First-principles data

According to HSE06 on r²SCAN geometries, an O atom (bonded to 1 In and 3 Zn; 3.46 Å from the defect) at interstitial H (charge +1; as a hydroxyl; nearest metals Zn at 2.5 Å, Zn at 2.6 Å, In at 2.6 Å, In at 2.6 Å and Zn at 2.8 Å) in amorphous In-Zn oxide (In:Zn = 1:2) (remark: such values missed their lab check; a learned potential made the glass) has a ¹⁷O quadrupolar coupling constant C_Q of 1.91 MHz. At the transition-state theory on optB88-vdW//r²SCAN+rVV10 (no better than guessing on published processes) level, the initial uptake of tetrakis(tert-butoxo)hafnium after the inhibitor acetylacetone (enol) (100 Pa; a full layer wherever it stays) on clean ruthenium (0001) versus OH-terminated amorphous HfO2 (6.7 OH/nm²) (precursor pressure of 10 Pa) (remark: r2SCAN+rVV10 missed its lab check on sticking probabilities; first steps on ideal surfaces, not a film's selectivity; one patch of a glass that a learned potential made; the limits are for a further step that takes 1 s or no time; this approach missed its lab check on selectivity; uptake on HfO2 may be too low) shows a lower bound on the uptake rate on Ru(0001) relative to that on HfO2 at 150 °C, as log10 of 29.4, a lower bound on the uptake rate on Ru(0001) relative to that on HfO2 at 250 °C, as log10 of 24.6, a lower bound on the uptake rate on Ru(0001) relative to that on HfO2 at 350 °C, as log10 of 21.3, an upper limit of log10 of the uptake rate on Ru(0001) over that on HfO2 at 150 °C of 39.6, an upper limit of log10 of the uptake rate on Ru(0001) over that on HfO2 at 250 °C of 32.8 and an upper limit of log10 of the uptake rate on Ru(0001) over that on HfO2 at 350 °C of 28.2. According to scalar-relativistic CCSD(T), a free pair of neutral rubidium and osmium atoms (lowest state found, head-on (180° c.m. scattering), c.m. energies) (remark: not checked against measurements; lacks spin-orbit coupling, which matters here; less sure, as one determinant describes the pair poorly) has a minimum interatomic separation R_min in a collision at 1 eV of 2.161 Å and a minimum interatomic separation R_min in a collision at 3 eV of 1.965 Å. According to DFT-r2SCAN, heavily Bi-doped Si3Ge (P-4m2) with 6.25% substitution on the Ge sublattice (7.5×10²⁰ cm⁻³) (ordered alloy, neutral dopants in a periodic supercell, undoped r2SCAN lattice parameters, without SOC) (remark: the same calculation in HSE06 missed its lab check; the sampled k-points may miss some valleys) has an optical mass of the pristine host at the same free-electron density with compensating jellium of 0.444 m₀ and an unscreened plasma frequency of the undoped host with the same number of electrons in a jellium background of 1.53 eV.